Simulation summary

Task: estimate the DFT-r2SCAN result for oxygen vacancy (V_O) close to the interface between amorphous HfO2 and amorphous In3GaZn2O8 (6.4 Å from interface 1 on the amorphous In3GaZn2O8 side) (remark: one site in one model; a metastable level in HSE06; the glass itself may hold the carrier; the same calculation in HSE06 missed its lab check).
Answer: defect level (+1/0) above EV of a-In3GaZn2O8 1.08 eV

Q: What does TASK give for missing O atom with S added, near the boundary of amorphous Al2O3 on amorphous In3GaZn2O8 (0.4 Å from interface 1 on the amorphous Al2O3 side) (remark: one site in one model; a metastable level in HSE06; the same calculation in HSE06 missed its lab check)?
A: The defect level (+2/+1) above EV of a-In3GaZn2O8 is 1.06 eV and the defect level (+1/0) above EV of a-In3GaZn2O8 is 0.30 eV.